Computed values

gaseous PBr2⁻, singlet, anion of: phosphorus dibromide
functional: ωB97X-D3(BJ)
center-to-ligand P-Br separation: 2.300 Å
angle Br-P-Br: 99 deg

gaseous PBr2, name: phosphorus dibromide
functional: ωB97X-D3(BJ)
center-to-ligand P-Br separation: 2.189 Å
angle Br-P-Br: 102 deg